formula & system & theory & remark & result \\
\hline
ZrO$_2$($\bar{1}$11) (monoclinic, fluorinated surface, 18.0 F/nm²) & reaction Zr(C2H5)3* + F* + Zn(C2H5)2(g) → Zr(C2H5)4* + ZnF(C2H5)(g) at a top Zr atom (originally bonded to already come out onto the surface, 6.4 Å from its site, and has 6 F), after surface restructuring, in a cell of 1.33 nm² & r2SCAN+rVV10 & not checked against measurements; includes a rearrangement of the surface; the surface has many rebuilt forms, and lower ones may exist; the surface is metastable, as it has a lower form & reaction energy for uptake of the ligand 1.62 eV \\
dimerized Si(100)-(2×1) surface saturated with one H atom per dimer atom & reaction Si-H* + Ru(dmbd)(CO)3 → Si-Ru(CO)3(dmbd·H)* (Ru(dmbd)(CO)3 = tricarbonyl(2,3-dimethylbutadiene)ruthenium), 1.18 nm² periodic slab, gas held at 10 Pa & transition-state theory on ωB97M-V//r2SCAN+rVV10 & r2SCAN+rVV10 missed its lab check on sticking probabilities; the saddle may be that of another motion & Arrhenius activation energy of the reaction from the adsorbed state at 250 °C 1.56 eV; base-10 logarithm of the unimolecular rate constant from the adsorbed state in s⁻¹ at 250 °C -2.6; log10 of the back-reaction rate constant in s⁻¹ at 250 °C 0.0; log10(forward TOF / s⁻¹) at 250 °C, without the back reaction -10.8 \\
InMe3 adsorbed on chlorinated monoclinic HfO2(-111), with 2.3 terminal Cl and 6.9 bridging Cl per nm² & 0.76 intact molecules per nm² & rev-vdW-DF2//r2SCAN+rVV10 & not checked against measurements; at best metastable, as a reacted form is lower in r2SCAN+rVV10 & adsorption energy (negative if bound) -0.48 eV \\
B1 magnesium oxide & Ti on the Mg site, ground-state configuration in each charge state & r²SCAN & not checked against measurements & relaxation volume for q = +1, E$_F$ at the VBM 2.3 Å³; relaxation volume in charge state +1 with the Fermi level at the conduction band minimum 12.1 Å³ \\